Computed values

gaseous MnI2, name: manganese diiodide / ωB97X-D3(BJ) / Mn-I distance (center to ligand): 2.506 Å / I-Mn-I angle: 180 degrees